First-principles data

a-SiO₂ with a surface OH coverage of 4.1 per nm², reaction [C4H12NSi]* + Ru(chd)(CO)3 → [C4H12NSi]Ru(chd)(CO)2* + CO (Ru(chd)(CO)3 = tricarbonyl(1,3-cyclohexadiene)ruthenium) at a full inhibitor layer of bis(dimethylamino)dimethylsilane (bound by SiMe2(NMe2)2 + H* → SiC4H12N* + C2H7N; 2.1 per nm²), A = 1.45 nm² per cell; rev-vdW-DF2//r2SCAN+rVV10 (remark: not checked against measurements; one patch of a glass that a learned potential made; the slab has a lower form); reaction energy (from the separated reactants to the adsorbed products): 0.77 eV
bare Co(0001) surface, surface Co atom (bonded to 9 Co, and to S of the adsorbate; 0.1 Å above the adsorbate-free surface's top heavy atom; one of 3 alike) beside reacted EtSH (split into C2H5S (on Co) and H (on Co)), adsorbed at a surface density of 1.19 × 10¹⁴ per cm²; r2SCAN ΔSCF on r2SCAN+rVV10 geometries (remark: its lab check passed, but had no case like this; other products may be lower; about the mean of a spin-split line); core-level Co 2p3/2 binding-energy shift (relative to the substrate's own line): -0.09 eV; initial-state part of the Co 2p3/2 shift (relative to the substrate's own line): -0.15 eV; final-state (screening) part of the Co 2p3/2 shift (relative to the substrate's own line): 0.06 eV
InGaZnO₄ quenched into the amorphous state at 270 K ps⁻¹, Ga atom (neighbours O at 1.83, 1.88 and 1.96 Å; H at 1.52 Å; nearest metal In at 3.08 Å; 1.52 Å from the defect) at an O vacancy holding two H (charge 0; as two H on metals; the missing O was bonded to 2 In and 1 Ga; nearest metals Ga at 1.8 Å, In at 2.3 Å, Zn at 2.8 Å, In at 2.9 Å and Zn at 3.5 Å); HSE06 on r2SCAN geometries (remark: such values missed their lab check; a learned potential made the glass; includes a lasting rearrangement of the glass); quadrupole coupling C_Q of ⁷¹Ga: -41.8 MHz; field-gradient asymmetry η: 0.65
ZrO₂ (T phase, P42/nmc symmetry), in-plane lattice fixed to the polar phase's (001) plane at -1% biaxial strain, most stable orientation of this phase; DFT-LDA (remark: not checked against measurements); shortest edge of the pseudocubic cell: 4.966 Å; middle edge of the pseudocubic cell: 5.043 Å; longest edge of the pseudocubic cell: 5.161 Å